| formula | symmetry | theory | remark | result |
|---|---|---|---|---|
| ScTaP2Cl2 | R-3m, rhombohedral | PET-OMat-S (machine-learned potential) | - | elastic tensor component C11 67.29 GPa; elastic tensor component C12 150.7 GPa; elastic tensor component C13 39.05 GPa; elastic tensor component C33 61.92 GPa; elastic tensor component C44 22.12 GPa |
| PtCo3Si4 | P4mm, tetragonal | PET-OMat-S (machine-learned potential) | - | elastic tensor component C11 189.9 GPa; elastic tensor component C12 207.5 GPa; elastic tensor component C13 152.7 GPa; elastic tensor component C33 302.2 GPa; elastic tensor component C44 104.3 GPa |
| TiGe | F-43m, cubic | MACE-MPA-0 (machine-learned potential) | doubtful: the cell is unstable against strain in DFT | elastic tensor component C11 46.45 GPa; elastic tensor component C12 52.91 GPa; elastic tensor component C44 -12.19 GPa |
| B2 TaRu | - | AM05 | doubtful: the cell is unstable against strain in DFT | elastic tensor component C11 136.9 GPa; elastic tensor component C12 347.5 GPa; elastic tensor component C44 94.51 GPa |
| TiAuAg2 | P4/mmm, tetragonal | PET-OMat-S (machine-learned potential) | - | elastic tensor component C11 112.5 GPa; elastic tensor component C12 114.3 GPa; elastic tensor component C13 96.11 GPa; elastic tensor component C33 131.5 GPa; elastic tensor component C44 58.43 GPa |
| TlCuTiN2 | P-4m2, tetragonal | PET-OMat-S (machine-learned potential) | - | elastic tensor component C11 156.2 GPa; elastic tensor component C12 85.47 GPa; elastic tensor component C13 28.59 GPa; elastic tensor component C33 80.19 GPa; elastic tensor component C44 -4.22 GPa |
| CdPbSi | P6_3/mmc, hexagonal | PET-MAD-S 1.6 (machine-learned potential) | - | elastic tensor component C11 23.16 GPa; elastic tensor component C12 102.1 GPa; elastic tensor component C13 35.52 GPa; elastic tensor component C33 84.10 GPa; elastic tensor component C44 1.60 GPa |
| Mo3TiN4 | R-3m | MACE-MPA-0 (machine-learned potential) | - | elastic tensor component C11 440.8 GPa; elastic tensor component C12 228.7 GPa; elastic tensor component C13 216.4 GPa; elastic tensor component C33 403.5 GPa; elastic tensor component C44 -581.1 GPa |